Computed values

hexagonal BaTiO3, Hf_Ti center (site 1 of 2), 1 in 6 by HISS -> calculated largest E_g near the Fermi energy 4.172 eV, calculated highest occupied to lowest unoccupied eigenvalue gap 4.172 eV [experimental value: BaTiO3 (P4mm): band gap = 3.2 eV (undoped)]
2H-SnS2, neutral H_i center, 27-atom cell, S-rich by LDA -> defect formation enthalpy ΔH_f 0.30 eV
rhombohedral Sc8Si3Te4Se [R-3m] by GAM -> density of states within about 0.4 eV of the Fermi energy 0.354 states/eV per atom
tetragonal Hg2ZnTe3 [I-4m2], (100) slab, 4.5 Å film by r2SCAN+D3(BJ) -> electron affinity χ 3.53 eV